Computed values

Q: What does PBEsol give for a Pt substitutional on Ir in tetragonal IrNbTa2 (space group P4_2/mmc) (1 out of 8)?
A: The N(E) within ~0.4 eV of E_F is 0.679 states/eV per atom.